Computed values

Within ωB97M-V/SMD//B3LYP-D4, the aqueous cleavage of the Si-Si bond of Si(OH)3-SiH(SiH3)2 (a cluster model of silicon) by OH⁻ (3 further explicit waters, etchant at 1 mol/L, associative path) (remark: this method missed its lab check) is found to have an electronic energy change from the isolated reactants to the product complex of -181.1 kJ mol⁻¹.